Computed values

When AgCuZnSnTe4 (space group Ama2) is calculated with HSE06, the DOS near E_F (about ±0.4 eV) is 0.125 states/eV per atom.

When Cu4S3 (space group I4_1/amd) is calculated with SOGGA (remark: doubtful: it includes the strain energy of another functional's geometry), the formation energy from the elements is -0.01 eV per atom.